Relaxed structures from a DFT study of Co on Ta's site at the 1/2⟨111⟩ edge dislocation in Ta (Im-3m)

They can include metastable forms and reference structures, such as a clean host or a free molecule. Learned potentials proposed many of the starting structures, and made any amorphous part.

The defect in the dipole's cell (CoTa413), relaxed in PBEsol with the first 230 atoms held:
414
Lattice="32.7401 0 0 0.522 27.8847 -2.6796 0 0 8.0389" pbc="T T T"
Ta 11.855 17.828 -1.352
Ta 14.636 17.769 -1.359
Ta 6.124 22.392 -1.351
Ta 14.77 22.425 -1.352
Ta 9.01 22.459 -1.354
Ta 11.891 22.471 -1.352
Ta 20.839 26.683 -1.354
Ta 3.021 26.77 -1.357
Ta 6.016 26.922 -1.368
Ta 8.977 27.024 -1.365
Ta 6.289 17.736 -1.341
Ta 9.064 17.816 -1.35
Ta 17.841 26.846 -1.341
Ta 11.919 27.045 -1.347
Ta 14.866 26.98 -1.337
Ta 6.184 5.792 -0.051
Ta 9.29 5.956 -0.074
Ta 5.526 10.532 -0.064
Ta 8.22 10.731 -0.057
Ta 27.271 0.84 -0.009
Ta 24.329 0.877 -0.025
Ta 30.217 0.892 0.003
Ta 0.45 1.016 0.001
Ta 21.366 0.99 -0.026
Ta 18.372 1.148 -0.014
Ta 3.452 1.175 -0.011
Ta 6.456 1.334 -0.024
Ta 15.372 1.312 -0.002
Ta 9.433 1.44 -0.022
Ta 12.394 1.43 0
Ta 24.4 5.441 -0.013
Ta 27.278 5.415 -0.011
Ta 30.16 5.448 -0.01
Ta 0.31 5.53 -0.017
Ta 21.514 5.519 -0.007
Ta 3.221 5.647 -0.031
Ta 18.609 5.633 0.006
Ta 15.654 5.775 0.022
Ta 16.301 10.52 0.037
Ta 13.612 10.721 0.035
Ta 10.917 10.816 -0.008
Ta 8.166 15.443 -0.017
Ta 13.68 15.44 -0.005
Ta 10.923 15.487 -0.01
Ta 8.097 20.133 -0.005
Ta 13.757 20.134 -0.019
Ta 10.927 20.164 -0.012
Ta 5.075 24.625 -0.025
Ta 16.786 24.638 0.001
Ta 8.014 24.724 -0.022
Ta 13.852 24.733 -0.004
Ta 10.933 24.766 -0.014
Ta 12.561 5.95 0.053
Ta 7.46 8.271 1.176
Ta 10.058 8.4 1.231
Ta 26.304 3.124 1.326
Ta 29.222 3.143 1.336
Ta 23.382 3.18 1.318
Ta 32.152 3.226 1.341
Ta 20.44 3.291 1.316
Ta 2.375 3.358 1.334
Ta 17.459 3.445 1.331
Ta 5.379 3.523 1.317
Ta 14.437 3.62 1.349
Ta 8.407 3.675 1.308
Ta 11.422 3.705 1.332
Ta 2.052 7.918 1.29
Ta 4.8 8.064 1.252
Ta 7.261 13.045 1.297
Ta 10 13.134 1.318
Ta 15.557 17.735 1.316
Ta 7.211 17.77 1.335
Ta 9.994 17.827 1.328
Ta 12.784 17.816 1.326
Ta 7.087 22.419 1.327
Ta 15.732 22.398 1.326
Ta 9.971 22.469 1.326
Ta 12.85 22.462 1.329
Ta 1.018 26.662 1.331
Ta 4.022 26.824 1.318
Ta 18.84 26.792 1.334
Ta 15.854 26.941 1.343
Ta 7.006 26.964 1.311
Ta 9.959 27.041 1.319
Ta 12.899 27.032 1.338
Ta 17.931 8 1.388
Ta 15.235 8.176 1.435
Ta 15.479 12.982 1.357
Ta 12.756 13.113 1.352
Ta 12.629 8.385 1.503
Ta 4.202 5.692 2.644
Ta 7.202 5.856 2.614
Ta 10.363 5.958 2.646
Ta 6.424 10.602 2.617
Ta 9.121 10.777 2.63
Ta 28.251 0.848 2.677
Ta 22.357 0.944 2.652
Ta 25.311 0.855 2.658
Ta 31.204 0.927 2.684
Ta 1.449 1.067 2.677
Ta 19.371 1.094 2.661
Ta 4.454 1.229 2.664
Ta 16.371 1.258 2.674
Ta 7.45 1.376 2.654
Ta 13.385 1.398 2.68
Ta 10.42 1.453 2.664
Ta 25.359 5.426 2.667
Ta 28.238 5.42 2.67
Ta 22.477 5.488 2.669
Ta 31.122 5.47 2.668
Ta 1.277 5.566 2.659
Ta 19.581 5.592 2.681
Ta 16.645 5.724 2.694
Ta 13.601 5.907 2.734
Ta 17.199 10.456 2.713
Ta 14.51 10.66 2.716
Ta 11.815 10.803 2.696
Ta 6.336 15.366 2.664
Ta 14.595 15.405 2.675
Ta 9.084 15.467 2.664
Ta 11.843 15.481 2.672
Ta 6.216 20.083 2.682
Ta 9.04 20.15 2.671
Ta 14.699 20.112 2.657
Ta 11.871 20.161 2.666
Ta 17.771 24.595 2.679
Ta 6.058 24.664 2.655
Ta 8.988 24.746 2.66
Ta 14.828 24.707 2.678
Ta 11.906 24.763 2.67
Ta 8.321 8.349 3.827
Ta 5.696 8.124 3.917
Ta 27.276 3.122 4.009
Ta 21.424 3.248 3.995
Ta 24.357 3.154 4
Ta 30.196 3.165 4.017
Ta 0.395 3.265 4.02
Ta 3.371 3.411 4.008
Ta 18.457 3.39 4.005
Ta 6.389 3.582 3.99
Ta 15.448 3.561 4.022
Ta 9.412 3.696 3.997
Ta 12.428 3.689 4.02
Ta 2.975 7.963 3.957
Ta 10.906 8.393 4.021
Ta 5.456 12.93 3.983
Ta 16.379 12.921 4.033
Ta 8.17 13.087 3.979
Ta 10.92 13.139 4.009
Ta 13.668 13.081 4.038
Ta 8.136 17.797 4.011
Ta 10.925 17.831 4.008
Ta 13.711 17.797 4.004
Ta 5.159 22.36 4.012
Ta 8.049 22.442 4.005
Ta 13.809 22.446 4.009
Ta 16.695 22.367 4.003
Ta 10.931 22.473 4.006
Ta 2.019 26.716 4.007
Ta 19.839 26.737 4.01
Ta 5.021 26.875 3.994
Ta 16.845 26.896 4.022
Ta 7.993 26.998 3.992
Ta 10.939 27.048 4.005
Ta 13.882 27.01 4.021
Ta 18.849 7.953 4.055
Ta 16.126 8.109 4.093
Ta 13.497 8.335 4.184
Ta 26.291 0.843 5.343
Ta 23.344 0.906 5.332
Ta 20.37 1.039 5.337
Ta 17.372 1.202 5.349
Ta 5.456 1.284 5.339
Ta 8.444 1.413 5.335
Ta 26.318 5.417 5.347
Ta 29.198 5.43 5.35
Ta 23.439 5.462 5.347
Ta 32.085 5.498 5.346
Ta 2.246 5.605 5.333
Ta 5.189 5.74 5.317
Ta 8.249 5.922 5.276
Ta 4.627 10.466 5.299
Ta 7.32 10.672 5.3
Ta 10.018 10.806 5.327
Ta 7.25 15.409 5.342
Ta 10.004 15.482 5.346
Ta 12.814 20.15 5.343
Ta 15.638 20.085 5.333
Ta 9.983 20.16 5.349
Ta 4.088 24.581 5.337
Ta 7.038 24.697 5.336
Ta 9.961 24.76 5.342
Ta 29.233 0.866 5.36
Ta 32.195 0.968 5.363
Ta 2.45 1.121 5.352
Ta 11.407 1.449 5.353
Ta 14.378 1.357 5.36
Ta 20.549 5.554 5.356
Ta 17.63 5.677 5.368
Ta 14.644 5.837 5.394
Ta 11.507 5.959 5.377
Ta 15.404 10.589 5.397
Ta 12.712 10.77 5.39
Ta 15.508 15.362 5.352
Ta 12.762 15.465 5.354
Ta 7.156 20.11 5.358
Ta 15.805 24.675 5.359
Ta 12.879 24.753 5.352
Ta 9.189 8.391 6.52
Ta 3.892 8.011 6.624
Ta 6.586 8.191 6.572
Ta 25.331 3.135 6.682
Ta 28.249 3.129 6.692
Ta 22.405 3.211 6.675
Ta 31.172 3.193 6.699
Ta 1.382 3.31 6.697
Ta 19.451 3.338 6.679
Ta 4.373 3.466 6.682
Ta 16.456 3.501 6.696
Ta 7.401 3.637 6.664
Ta 10.419 3.708 6.684
Ta 13.432 3.663 6.708
Ta 19.771 7.909 6.722
Ta 6.357 12.991 6.659
Ta 14.575 13.037 6.719
Ta 9.083 13.117 6.666
Ta 11.839 13.132 6.7
Ta 17.023 8.051 6.76
Ta 14.357 8.252 6.83
Ta 11.758 8.401 6.805
Ta 25.498 17.109 -1.378
Ta 28.162 17.075 -1.384
Ta 22.825 17.298 -1.408
Ta 20.122 17.492 -1.389
Ta 17.396 17.649 -1.373
Ta 26.712 21.884 -1.384
Ta 23.567 22.047 -1.394
Ta 20.582 22.203 -1.373
Ta 17.662 22.33 -1.36
Ta 26.805 26.428 -1.357
Ta 23.839 26.524 -1.364
Ta 30.863 17.228 -1.325
Ta 0.823 17.426 -1.309
Ta 3.536 17.598 -1.325
Ta 29.98 21.974 -1.287
Ta 33.02 22.15 -1.323
Ta 3.221 22.283 -1.339
Ta 29.763 26.473 -1.338
Ta 32.753 26.607 -1.343
Ta 24.726 19.545 -0.183
Ta 22.095 19.772 -0.09
Ta 19.368 19.929 -0.058
Ta 24.495 10.095 -0.011
Ta 27.282 10.066 -0.012
Ta 30.07 10.098 -0.013
Ta 21.733 10.197 0.003
Ta 32.833 10.202 -0.028
Ta 2.825 10.348 -0.048
Ta 19 10.339 0.021
Ta 24.555 14.817 -0.036
Ta 27.287 14.758 -0.013
Ta 30.019 14.815 0.012
Ta 21.841 14.972 -0.034
Ta 32.734 14.971 0.01
Ta 2.701 15.149 0.001
Ta 19.136 15.149 -0.025
Ta 5.422 15.317 -0.012
Ta 16.42 15.313 -0.01
Ta 27.296 19.456 -0.017
Ta 2.482 19.924 0.036
Ta 5.274 20.049 0.007
Ta 16.579 20.051 -0.03
Ta 25.788 24.185 -0.027
Ta 28.796 24.179 0.003
Ta 22.767 24.321 -0.026
Ta 31.82 24.307 0.004
Ta 2.099 24.479 -0.013
Ta 19.755 24.494 -0.009
Ta 32.494 19.765 0.07
Ta 29.863 19.538 0.162
Ta 26.338 7.731 1.33
Ta 29.168 7.743 1.324
Ta 23.51 7.778 1.338
Ta 31.991 7.809 1.314
Ta 26.367 12.418 1.326
Ta 29.118 12.439 1.335
Ta 23.611 12.486 1.317
Ta 31.865 12.531 1.333
Ta 20.888 12.633 1.33
Ta 1.847 12.693 1.32
Ta 18.183 12.8 1.345
Ta 4.553 12.868 1.308
Ta 23.717 17.232 1.301
Ta 21.021 17.429 1.288
Ta 18.31 17.6 1.302
Ta 24.596 21.982 1.266
Ta 21.566 22.16 1.302
Ta 4.191 22.322 1.336
Ta 18.631 22.292 1.316
Ta 27.789 26.426 1.332
Ta 24.83 26.484 1.315
Ta 30.756 26.51 1.342
Ta 21.842 26.626 1.321
Ta 20.701 7.871 1.352
Ta 26.415 17.077 1.356
Ta 29.079 17.106 1.351
Ta 31.757 17.293 1.386
Ta 1.723 17.489 1.368
Ta 4.45 17.649 1.35
Ta 27.857 21.884 1.357
Ta 31.014 22.037 1.374
Ta 1.266 22.194 1.351
Ta 25.58 19.515 2.482
Ta 1.007 10.247 2.646
Ta 3.726 10.406 2.624
Ta 25.452 14.769 2.647
Ta 22.747 14.921 2.649
Ta 22.984 19.701 2.577
Ta 20.285 19.883 2.611
Ta 17.511 20.015 2.644
Ta 23.778 24.263 2.65
Ta 25.423 10.08 2.668
Ta 28.212 10.07 2.666
Ta 30.992 10.128 2.662
Ta 22.65 10.155 2.679
Ta 19.906 10.289 2.694
Ta 28.183 14.798 2.702
Ta 30.918 14.86 2.695
Ta 0.896 15.035 2.688
Ta 20.034 15.089 2.65
Ta 3.606 15.207 2.676
Ta 17.324 15.26 2.665
Ta 0.646 19.823 2.739
Ta 3.405 19.968 2.704
Ta 26.792 24.16 2.662
Ta 29.798 24.202 2.689
Ta 20.754 24.439 2.666
Ta 32.831 24.367 2.678
Ta 3.096 24.531 2.662
Ta 28.125 19.387 2.801
Ta 30.704 19.618 2.81
Ta 27.281 7.728 4.007
Ta 0.189 7.843 3.988
Ta 21.634 7.836 4.025
Ta 24.452 7.758 4.014
Ta 30.11 7.761 4.001
Ta 27.283 12.416 4.006
Ta 24.533 12.461 4.002
Ta 30.032 12.461 4.011
Ta 21.796 12.585 4.005
Ta 32.773 12.587 4.008
Ta 2.75 12.75 3.994
Ta 19.084 12.744 4.02
Co 27.286 16.986 4.005
Ta 24.689 17.163 3.971
Ta 29.889 17.16 4.042
Ta 21.94 17.364 3.96
Ta 2.624 17.544 4.04
Ta 19.222 17.546 3.977
Ta 5.364 17.695 4.024
Ta 16.482 17.695 3.992
Ta 25.665 21.911 3.959
Ta 22.559 22.107 3.978
Ta 32.025 22.097 4.041
Ta 2.247 22.239 4.025
Ta 19.603 22.248 3.991
Ta 25.82 26.448 3.995
Ta 28.774 26.441 4.019
Ta 22.843 26.571 3.997
Ta 31.751 26.555 4.02
Ta 32.642 17.359 4.058
Ta 28.91 21.907 4.055
Ta 26.466 19.386 5.205
Ta 23.886 19.627 5.211
Ta 26.352 10.069 5.348
Ta 29.142 10.081 5.346
Ta 31.917 10.159 5.336
Ta 1.919 10.296 5.319
Ta 26.39 14.799 5.312
Ta 23.656 14.862 5.32
Ta 20.939 15.036 5.326
Ta 18.232 15.205 5.339
Ta 21.202 19.829 5.279
Ta 18.445 19.973 5.313
Ta 24.787 24.211 5.327
Ta 21.758 24.382 5.34
Ta 23.574 10.125 5.352
Ta 20.819 10.241 5.367
Ta 18.099 10.396 5.388
Ta 29.121 14.768 5.366
Ta 31.827 14.918 5.365
Ta 1.801 15.09 5.364
Ta 4.515 15.264 5.351
Ta 31.605 19.694 5.443
Ta 1.564 19.878 5.407
Ta 4.341 20.012 5.372
Ta 27.791 24.158 5.354
Ta 30.808 24.251 5.368
Ta 1.097 24.424 5.352
Ta 18.76 24.546 5.355
Ta 29.009 19.513 5.53
Ta 25.394 7.74 6.69
Ta 28.224 7.732 6.685
Ta 22.57 7.804 6.701
Ta 31.051 7.783 6.677
Ta 1.122 7.879 6.661
Ta 25.448 12.439 6.678
Ta 28.199 12.417 6.687
Ta 22.703 12.53 6.681
Ta 30.956 12.486 6.696
Ta 0.943 12.636 6.683
Ta 19.986 12.689 6.694
Ta 3.652 12.807 6.67
Ta 17.282 12.86 6.708

The defect in the dipole's cell (CoTa413), relaxed in PBEsol with the first 232 atoms held:
414
Lattice="32.7401 0 0 0.522 27.8847 -2.6796 0 0 8.0389" pbc="T T T"
Ta 25.494 17.116 -1.394
Ta 26.711 21.93 -1.378
Ta 26.803 26.438 -1.357
Ta 23.833 26.528 -1.364
Ta 3.021 26.77 -1.357
Ta 28.187 17.083 -1.33
Ta 30.885 17.22 -1.304
Ta 0.838 17.426 -1.303
Ta 29.965 21.97 -1.281
Ta 33.022 22.151 -1.322
Ta 29.767 26.477 -1.339
Ta 32.755 26.607 -1.344
Ta 24.707 19.549 -0.19
Ta 6.184 5.792 -0.051
Ta 9.29 5.956 -0.074
Ta 5.526 10.532 -0.064
Ta 27.271 0.84 -0.009
Ta 24.329 0.877 -0.025
Ta 30.217 0.892 0.003
Ta 0.45 1.016 0.001
Ta 21.366 0.99 -0.026
Ta 3.452 1.175 -0.011
Ta 24.4 5.441 -0.013
Ta 27.278 5.415 -0.011
Ta 30.16 5.448 -0.01
Ta 0.31 5.53 -0.017
Ta 21.514 5.519 -0.007
Ta 3.221 5.647 -0.031
Ta 18.609 5.633 0.006
Ta 15.654 5.775 0.022
Ta 24.496 10.09 -0.008
Ta 27.282 10.057 -0.012
Ta 30.071 10.093 -0.016
Ta 21.73 10.191 0.004
Ta 32.836 10.195 -0.029
Ta 2.827 10.346 -0.049
Ta 18.999 10.337 0.022
Ta 27.287 14.749 -0.013
Ta 24.538 14.805 -0.042
Ta 30.036 14.803 0.017
Ta 32.749 14.962 0.012
Ta 27.296 19.495 -0.019
Ta 25.784 24.198 -0.024
Ta 28.8 24.193 -0.001
Ta 31.823 24.31 0.005
Ta 2.1 24.481 -0.013
Ta 12.561 5.95 0.053
Ta 32.509 19.768 0.077
Ta 29.882 19.544 0.167
Ta 7.46 8.271 1.176
Ta 10.058 8.4 1.231
Ta 26.304 3.124 1.326
Ta 29.222 3.143 1.336
Ta 23.382 3.18 1.318
Ta 32.152 3.226 1.341
Ta 20.44 3.291 1.316
Ta 2.375 3.358 1.334
Ta 17.459 3.445 1.331
Ta 5.379 3.523 1.317
Ta 14.437 3.62 1.349
Ta 8.407 3.675 1.308
Ta 11.422 3.705 1.332
Ta 26.337 7.727 1.329
Ta 29.168 7.74 1.324
Ta 23.509 7.775 1.338
Ta 31.992 7.807 1.313
Ta 2.052 7.918 1.29
Ta 4.8 8.064 1.252
Ta 26.363 12.407 1.323
Ta 29.122 12.422 1.332
Ta 23.611 12.481 1.321
Ta 31.87 12.525 1.331
Ta 1.853 12.686 1.319
Ta 26.391 17.084 1.301
Ta 24.613 21.978 1.26
Ta 27.791 26.436 1.332
Ta 24.826 26.488 1.315
Ta 30.761 26.514 1.341
Ta 1.018 26.662 1.331
Ta 20.7 7.869 1.353
Ta 17.931 8 1.388
Ta 15.235 8.176 1.435
Ta 29.084 17.113 1.366
Ta 31.781 17.29 1.379
Ta 1.737 17.488 1.371
Ta 27.856 21.93 1.352
Ta 31.011 22.037 1.38
Ta 1.268 22.199 1.351
Ta 12.629 8.385 1.503
Ta 25.575 19.501 2.494
Ta 4.202 5.692 2.644
Ta 7.202 5.856 2.614
Ta 10.363 5.958 2.646
Ta 1.011 10.242 2.645
Ta 3.728 10.404 2.624
Ta 6.424 10.602 2.617
Ta 25.45 14.774 2.645
Ta 23.775 24.265 2.647
Ta 28.251 0.848 2.677
Ta 22.357 0.944 2.652
Ta 25.311 0.855 2.658
Ta 31.204 0.927 2.684
Ta 1.449 1.067 2.677
Ta 4.454 1.229 2.664
Ta 25.359 5.426 2.667
Ta 28.238 5.42 2.67
Ta 22.477 5.488 2.669
Ta 31.122 5.47 2.668
Ta 1.277 5.566 2.659
Ta 19.581 5.592 2.681
Ta 16.645 5.724 2.694
Ta 13.601 5.907 2.734
Ta 25.423 10.071 2.669
Ta 28.213 10.061 2.667
Ta 30.996 10.12 2.661
Ta 22.649 10.151 2.679
Ta 19.905 10.285 2.695
Ta 28.207 14.755 2.678
Ta 30.944 14.846 2.698
Ta 0.909 15.026 2.688
Ta 0.666 19.828 2.743
Ta 26.79 24.183 2.664
Ta 29.805 24.215 2.688
Ta 32.833 24.369 2.678
Ta 28.145 19.488 2.77
Ta 30.743 19.623 2.818
Ta 8.321 8.349 3.827
Ta 5.696 8.124 3.917
Ta 25.653 21.937 3.944
Ta 27.276 3.122 4.009
Ta 21.424 3.248 3.995
Ta 24.357 3.154 4
Ta 30.196 3.165 4.017
Ta 0.395 3.265 4.02
Ta 3.371 3.411 4.008
Ta 18.457 3.39 4.005
Ta 6.389 3.582 3.99
Ta 15.448 3.561 4.022
Ta 9.412 3.696 3.997
Ta 12.428 3.689 4.02
Ta 27.281 7.724 4.008
Ta 0.189 7.84 3.988
Ta 21.633 7.833 4.026
Ta 24.45 7.754 4.015
Ta 30.111 7.757 4.001
Ta 2.975 7.963 3.957
Ta 10.906 8.393 4.021
Ta 24.526 12.447 4
Ta 27.283 12.402 4.006
Ta 30.04 12.447 4.013
Ta 21.789 12.573 4.006
Ta 32.78 12.575 4.008
Ta 2.755 12.745 3.994
Ta 27.288 17.072 4.005
Ta 24.593 17.164 3.961
Ta 32.027 22.1 4.046
Ta 28.777 26.449 4.018
Ta 25.816 26.456 3.996
Ta 22.84 26.574 3.997
Ta 31.755 26.557 4.019
Ta 2.019 26.716 4.007
Ta 18.849 7.953 4.055
Ta 16.126 8.109 4.093
Ta 29.986 17.161 4.052
Ta 32.679 17.36 4.059
Ta 28.924 21.933 4.071
Ta 13.497 8.335 4.184
Ta 26.445 19.487 5.234
Ta 26.291 0.843 5.343
Ta 23.344 0.906 5.332
Ta 20.37 1.039 5.337
Ta 26.318 5.417 5.347
Ta 29.198 5.43 5.35
Ta 23.439 5.462 5.347
Ta 32.085 5.498 5.346
Ta 2.246 5.605 5.333
Ta 5.189 5.74 5.317
Ta 8.249 5.922 5.276
Ta 26.352 10.06 5.348
Ta 29.143 10.073 5.346
Ta 31.918 10.155 5.336
Ta 1.921 10.292 5.318
Ta 4.627 10.466 5.299
Ta 23.631 14.848 5.316
Ta 26.367 14.756 5.335
Ta 24.78 24.224 5.327
Ta 29.233 0.866 5.36
Ta 32.195 0.968 5.363
Ta 2.45 1.121 5.352
Ta 20.549 5.554 5.356
Ta 17.63 5.677 5.368
Ta 14.644 5.837 5.394
Ta 11.507 5.959 5.377
Ta 23.571 10.117 5.355
Ta 20.815 10.236 5.369
Ta 29.124 14.773 5.369
Ta 31.848 14.901 5.376
Ta 1.809 15.088 5.364
Ta 27.793 24.181 5.35
Ta 30.811 24.254 5.37
Ta 1.099 24.425 5.352
Ta 29.014 19.499 5.517
Ta 31.619 19.701 5.46
Ta 9.189 8.391 6.52
Ta 3.892 8.011 6.624
Ta 6.586 8.191 6.572
Ta 25.331 3.135 6.682
Ta 28.249 3.129 6.692
Ta 22.405 3.211 6.675
Ta 31.172 3.193 6.699
Ta 1.382 3.31 6.697
Ta 19.451 3.338 6.679
Ta 4.373 3.466 6.682
Ta 16.456 3.501 6.696
Ta 7.401 3.637 6.664
Ta 10.419 3.708 6.684
Ta 13.432 3.663 6.708
Ta 25.393 7.737 6.691
Ta 28.225 7.728 6.686
Ta 22.569 7.802 6.701
Ta 31.052 7.78 6.677
Ta 1.123 7.877 6.66
Ta 19.771 7.909 6.722
Ta 25.444 12.422 6.681
Ta 28.203 12.407 6.689
Ta 22.698 12.524 6.682
Ta 30.956 12.482 6.692
Ta 0.948 12.629 6.683
Ta 3.656 12.804 6.67
Ta 17.023 8.051 6.76
Ta 14.357 8.252 6.83
Ta 11.758 8.401 6.805
Ta 22.799 17.296 -1.403
Ta 20.101 17.493 -1.397
Ta 17.376 17.66 -1.385
Ta 14.639 17.768 -1.355
Ta 11.881 17.886 -1.378
Ta 23.565 22.046 -1.4
Ta 20.57 22.207 -1.376
Ta 17.645 22.324 -1.368
Ta 9.034 22.443 -1.352
Ta 11.915 22.404 -1.381
Ta 20.837 26.681 -1.353
Ta 6.02 26.919 -1.369
Ta 8.982 27.015 -1.367
Ta 3.55 17.6 -1.32
Ta 6.299 17.741 -1.336
Ta 9.086 17.826 -1.346
Ta 3.229 22.284 -1.336
Ta 6.136 22.387 -1.347
Ta 14.771 22.423 -1.347
Ta 17.838 26.843 -1.34
Ta 11.921 27.032 -1.347
Ta 14.863 26.968 -1.334
Ta 8.221 10.733 -0.057
Ta 22.074 19.776 -0.101
Ta 19.349 19.933 -0.068
Ta 13.732 20.133 -0.074
Ta 16.558 20.051 -0.054
Ta 18.37 1.146 -0.013
Ta 6.458 1.332 -0.025
Ta 15.369 1.307 -0.001
Ta 9.436 1.435 -0.023
Ta 12.394 1.424 0
Ta 16.3 10.523 0.037
Ta 13.612 10.726 0.034
Ta 10.918 10.822 -0.008
Ta 21.822 14.966 -0.039
Ta 2.713 15.147 0.002
Ta 19.123 15.148 -0.026
Ta 5.43 15.321 -0.011
Ta 16.415 15.316 -0.008
Ta 8.172 15.447 -0.017
Ta 10.93 15.512 -0.014
Ta 13.675 15.459 -0.007
Ta 2.495 19.928 0.04
Ta 5.29 20.05 0.013
Ta 8.117 20.13 -0.004
Ta 10.931 20.162 0.017
Ta 22.76 24.322 -0.027
Ta 19.748 24.493 -0.008
Ta 5.082 24.622 -0.025
Ta 16.782 24.638 0.007
Ta 8.024 24.717 -0.024
Ta 10.947 24.738 -0.02
Ta 13.845 24.713 -0.007
Ta 20.882 12.628 1.331
Ta 18.175 12.802 1.345
Ta 4.558 12.868 1.307
Ta 7.266 13.049 1.298
Ta 10.003 13.14 1.315
Ta 23.693 17.225 1.279
Ta 20.999 17.432 1.279
Ta 18.289 17.606 1.294
Ta 7.224 17.774 1.341
Ta 10.011 17.841 1.332
Ta 12.785 17.837 1.326
Ta 15.543 17.751 1.312
Ta 21.556 22.159 1.3
Ta 4.201 22.323 1.338
Ta 18.611 22.29 1.311
Ta 7.103 22.415 1.332
Ta 12.849 22.437 1.329
Ta 15.71 22.385 1.325
Ta 9.991 22.455 1.328
Ta 21.837 26.624 1.323
Ta 4.025 26.822 1.318
Ta 18.833 26.787 1.336
Ta 15.849 26.935 1.349
Ta 7.013 26.958 1.31
Ta 9.963 27.033 1.314
Ta 12.899 27.02 1.338
Ta 15.476 12.989 1.359
Ta 12.756 13.128 1.351
Ta 4.461 17.652 1.354
Ta 9.123 10.78 2.629
Ta 22.724 14.903 2.638
Ta 20.022 15.092 2.649
Ta 22.966 19.71 2.557
Ta 20.263 19.886 2.602
Ta 17.486 20.014 2.643
Ta 14.694 20.109 2.63
Ta 19.37 1.093 2.662
Ta 16.368 1.255 2.675
Ta 7.452 1.374 2.653
Ta 10.422 1.448 2.664
Ta 13.384 1.393 2.68
Ta 17.197 10.458 2.713
Ta 14.509 10.665 2.716
Ta 11.816 10.808 2.695
Ta 3.616 15.207 2.678
Ta 17.316 15.264 2.665
Ta 6.34 15.368 2.666
Ta 14.588 15.43 2.677
Ta 9.085 15.469 2.661
Ta 11.847 15.501 2.674
Ta 3.42 19.972 2.708
Ta 6.225 20.083 2.692
Ta 9.056 20.148 2.696
Ta 11.896 20.159 2.723
Ta 20.746 24.437 2.665
Ta 3.1 24.531 2.662
Ta 17.759 24.587 2.682
Ta 6.063 24.662 2.654
Ta 8.99 24.745 2.655
Ta 11.913 24.742 2.672
Ta 14.813 24.68 2.685
Ta 19.076 12.743 4.02
Ta 5.457 12.931 3.983
Ta 16.375 12.928 4.034
Ta 8.172 13.088 3.979
Ta 13.666 13.097 4.037
Ta 10.921 13.15 4.008
Ta 21.899 17.366 3.957
Ta 2.641 17.547 4.046
Ta 19.197 17.554 3.969
Ta 5.377 17.697 4.028
Ta 16.454 17.706 3.988
Ta 8.151 17.805 4.023
Ta 10.923 17.831 4.005
Ta 13.687 17.854 4.029
Ta 22.552 22.109 3.972
Ta 2.253 22.242 4.028
Ta 19.586 22.247 3.987
Ta 5.169 22.359 4.015
Ta 8.065 22.433 4.014
Ta 13.783 22.382 4.038
Ta 16.669 22.352 4.002
Ta 10.929 22.471 4.003
Ta 19.835 26.733 4.012
Ta 5.023 26.874 3.994
Ta 16.84 26.888 4.025
Ta 7.996 26.996 3.992
Ta 10.942 27.036 4.004
Ta 13.88 26.998 4.021
Ta 23.842 19.632 5.201
Ta 5.458 1.283 5.338
Ta 8.447 1.41 5.333
Ta 7.322 10.673 5.3
Ta 10.021 10.811 5.326
Ta 20.923 15.03 5.325
Ta 18.218 15.21 5.337
Ta 7.258 15.415 5.344
Ta 15.499 15.377 5.35
Ta 10.013 15.497 5.349
Ta 21.173 19.835 5.27
Ta 18.407 19.975 5.307
Ta 15.563 20.082 5.323
Co 12.814 20.152 5.345
Ta 21.751 24.382 5.338
Ta 4.094 24.579 5.339
Ta 7.048 24.691 5.336
Ta 9.976 24.741 5.344
Ta 17.371 1.201 5.35
Ta 11.408 1.445 5.354
Ta 14.377 1.353 5.361
Ta 18.096 10.396 5.388
Ta 15.403 10.593 5.397
Ta 12.712 10.777 5.389
Ta 4.522 15.265 5.353
Ta 12.763 15.49 5.354
Ta 1.578 19.88 5.412
Ta 4.354 20.014 5.379
Ta 7.183 20.11 5.364
Ta 10.054 20.156 5.359
Ta 18.748 24.541 5.356
Ta 12.878 24.723 5.352
Ta 15.788 24.657 5.358
Ta 19.979 12.684 6.694
Ta 17.277 12.86 6.707
Ta 6.36 12.994 6.659
Ta 14.574 13.049 6.718
Ta 9.087 13.123 6.664
Ta 11.84 13.147 6.699
